Computed values

Calculations on Al-terminated theta-CuAl$_2$(110) joined to Al$_2$-terminated theta-CuAl$_2$(110) through 3.3 × 10¹⁴ atoms cm⁻² of carbon (layers listed bottom to top, close-packed directions aligned) with r2SCAN + Landauer transport (remark: this method missed its lab check on sharp joins of pure metals; an idealized interface) yield a resistance-area product of 0.791 fΩ m², a mean electron reflection probability of 41.4 % and an area-normalized Landauer conductance of 0.5242 ×10¹⁵ S/m².
Calculations on the sigma-3 asymmetric tilt grain boundary (55$\bar{1}$)/(117) with tilt axis [1$\bar{1}$0] in fcc Rh with LAK + Landauer transport (remark: the same calculation in r2SCAN missed its lab check) yield a resistance-area product of 0.293 fΩ m², a mean electron reflectivity seen from the (55$\bar{1}$) grain of 40.2 %, a mean electron reflectivity seen from the (117) grain of 41.8 % and an area-normalized Landauer conductance of 1.396 ×10¹⁵ S/m².